DFT results

With r2SCAN-D4//ωB97X-D3(BJ), we obtain for the gas-phase ion-pair formation e⁻ + Mn(CF3)(CO)4 → Mn(CO)4⁺ + CF3⁻ + e⁻ (remark: not checked against measurements; a ground state's spin is unsure) a thermochemical threshold energy at 0 K of 9.00 eV. Calculations on the gas-phase ion-pair formation e⁻ + MnCp(CO)2(PF3) → Mn(CO)2(PF3)⁺ + Cp⁻ + e⁻ with r2SCAN-D4//ωB97X-D3(BJ) (remark: not checked against measurements; the double hybrid and the other functionals disagree) yield a thermochemical threshold energy at 0 K of 10.45 eV. With ωB97M-V//ωB97X-D3(BJ), we obtain for the gas-phase dissociative electron attachment e⁻ + ScCp2Br → ScCp2 + Br⁻ (remark: not checked against measurements) a thermochemical threshold energy at 0 K of 1.03 eV. Calculations on the gas-phase dissociative electron attachment e⁻ + Hf(NMe2)3(OSiH3) → Hf(NMe2)2(OSiH3) + NMe2⁻ with r2SCAN-D4//ωB97X-D3(BJ) (remark: not checked against measurements) yield a thermochemical threshold energy at 0 K of 3.45 eV.